{"compound": "the reaction Si2H6* + Cl* → SiH3SiH2* + HCl* on Ni-terminated δ-Ni2Si(100) (axes b < a < c) precovered with 5.7 Cl per nm²", "system": "1.05 nm² cell", "method": "harmonic transition-state theory on optB88-vdW//rev-vdW-DF2", "remark": "the same calculation in rev-vdW-DF2 missed its lab check on clean surfaces' barriers; the layer rearranges into a higher form than its reference, and a lower one may exist; it may split as it lands", "log10 of the forward rate coefficient in s⁻¹ per surface site at 200 °C, for unit coverages of the reactants": -1.7, "log10 of the forward rate coefficient in s⁻¹ per surface site at 300 °C, for unit coverages of the reactants": 1.0, "log10 of the forward rate coefficient in s⁻¹ per surface site at 400 °C, for unit coverages of the reactants": 2.9}